DFT results

Formula	Case	Method	Remark	Quadrupole interaction constant C_Q of the ⁷¹Ga nucleus [MHz]
low-density amorphous InGaZnO4 (4.75 g/cm³)	Ga atom (bonded to 4 O at 1.82 to 1.87 Å) (the lower in coupling of 2 such), quenched, defect-free, sample ID 3	r2SCAN with semicore states	such values missed their lab check; a learned potential made the glass	9.5
non-crystalline Ga2O3	Ga atom (bonded to 5 O; 2.18 Å from the defect) at an O vacancy holding two H (charge +2; as one H on metal and a hydroxyl; the missing O was bonded to 3 Ga; nearest metals Ga at 1.8 Å, Ga at 1.9 Å, Ga at 2.2 Å, Ga at 2.8 Å and Ga at 2.9 Å)	LAK on r2SCAN geometries	such values missed their lab check; a learned potential made the glass; the sign means little, as η is near 1	-10.4